Calculated properties

bare Al(111) slab, surface Al atom (bonded to 6 Al, and to N of the adsorbate; 0.6 Å above the adsorbate-free surface's top heavy atom; one of 2 alike) beside intact adsorbed Hf(NMe2)4, areal coverage of 0.91 per square nanometer by r²SCAN+rVV10 -> shortest bond length Al-Al 2.83 Å, longest bond length Al-Al 2.90 Å, bond length Al-N (to the adsorbate) 1.98 Å